Simulation summary

According to DFT (r2SCAN), chromium at the (10-12)[1-210] symmetric tilt grain boundary in hcp ruthenium (Ru-site substitution, d = 1.9 Å from the GB plane, GB area per solute 0.69 nm²) (remark: this method missed its lab check) has an energy change on moving the solute from a substitutional site in bulk Ru to the segregation site of -0.15 eV.
At the DFT (r2SCAN) level, Si at the coincidence interface of Ru(0001) with β-Si3N4(0001) (substituting for Ru 1.2 Å from the interface plane, one solute atom per 1.58 nm², matched at 25:3 surface cells, rotated by 30°, Si3N4 strained by 2.6% and 2.6%) (remark: not checked against measurements; an idealized interface, with no sites tried inside the Si3N4) shows an energy change on moving the solute from a substitutional site in bulk Ru to the segregation site of -0.34 eV.